First-principles data

Sc2O2(SO4) (C222, orthorhombic) | PBE0 | formation energy: -2.6 eV/atom